{"formula": "B at the Σ3 (110) twist grain boundary in bcc W", "case": "one solute atom per 0.85 nm²", "xc": "r2SCAN meta-GGA", "remark": "this method missed its lab check", "energy change on moving the solute from an interstitial site in bulk W to the most stable segregation site [eV]": -1.66}